[HSE06] Rh4Ni3PtGe4 [P-43m], at 12 GPa: density of states within about 0.4 eV of the Fermi energy = 0.326 states/eV per atom
[LDA] molybdenum tin selenide MoSn3Se8, two-dimensional structure (remark: not the ground state): net magnetization = 0.0 μB/atom
[PET-MAD-S 1.6 (machine-learned potential)] magnesium silver fluoride MgAg2F8 [I422, no. 97]: C11 = 42.41 GPa, C12 = 67.08 GPa, C13 = 36.14 GPa, C33 = 137.0 GPa, C44 = 27.13 GPa
[GLLB-SC] In2GaSe2S [P3m1, no. 156]: harmonic average of the effective mass of holes over crystal directions = 0.384 m_0